Within B3LYP-D4/C-PCM with no outer waters, [FeF3(H2O)2]⁻ dissolved in water (trigonal bipyramidal, quintet) is found to have a highest harmonic wavenumber of 3838 cm-1. Within RPBE on rescaled rev-vdW-DF2 geometries, Hf in place of one Ni atom 4.4 Å below the Ni-terminated δ-Ni2Si(100) surface (axes b < a < c) (remark: the same calculation in rev-vdW-DF2 missed its lab check on pure metals; the clean slab may be magnetic) is found to have a substitution energy (Hf taken from solid Hf, Ni returned to ferromagnetic solid Ni) of 0.45 eV. the gas-phase reaction Ru(Me-amd)2 + H2O → Ru(OH)(Me-amd) + HMe-amd (Me-amd: N,N'-dimethylacetamidinato) was studied in ωB97M(2)//PBE0-D3(BJ) (remark: not checked against measurements; the saddle lies below the separated products; the barrier from the reactants' complex may be much higher), where its activation enthalpy at 298 K (one step, from separated reactants) equals 19.6 kJ/mol. Within r2SCAN+rVV10, the band of the C-H stretch of CH bonded to two C and Hf (8 modes per cell) at the reacting site after the step O-H* + Hf(MeCp)2Me(OMe) → O-Hf(MeCp)2(OMe)* + CH4 on α-cristobalite SiO2(101) with a single-silanol density of 4.9 nm⁻² (cell area 1.6 nm²) (remark: such values missed their lab check in r2SCAN+rVV10; the product may have lower forms) is found to have a harmonic wavenumber (intensity-weighted mean) of 3245 cm-1, an anharmonic wavenumber (Morse estimate) of 3123 cm-1 and a harmonic wavenumber with D in place of H of 2405 cm-1. the acid ionization [Sb(C2H4NO2)(OH)2(H2O)](aq) ⇌ H⁺(aq) + [Sb(C2H4NO2)(OH)3]⁻(aq) (ligand, in any protonation state: glycinate) was studied in ωB97M-V/SMD//B3LYP-D4 with 12 explicit outer waters (remark: this method missed its lab check; the method's mean absolute error on like measurements is 1.6 log units; a species may have a lower form), where its pKa at 25 °C equals 7.9 and its standard Gibbs energy of reaction at 25 °C equals 45.2 kJ/mol. The reaction F(g) → F(surface) on initially clean AlN(10-10) after adsorption of 19.4 F atoms per nm² (0.93 nm² surface cell) was studied in r2SCAN+rVV10 (remark: not checked against measurements; a rebuilt layer, which a real surface needn't reach), where its mean reaction energy (from zero up to this coverage) equals -4.80 eV. cerium-doped ZrO2, antipolar orthorhombic phase (Pbca), dopant concentration 6.25% of cation sites (epitaxially strained to the (111) plane of the polar phase at +2% biaxial strain, in its own lowest-energy orientation, single Zr30Ce2O64 SQS) was studied in LDA (remark: not checked against measurements), where its calculated band gap (counting any defect levels) equals 2.1 eV. An O atom (bonded to 1 In, 2 Ga and 1 Zn at 1.90 to 2.32 Å) in amorphous-phase InGaZnO4 (pristine, quenched model 4) was studied in HSE06 on r2SCAN geometries (remark: such values missed their lab check; a learned potential made the glass), where its quadrupole coupling C_Q of ¹⁷O equals 3.01 MHz.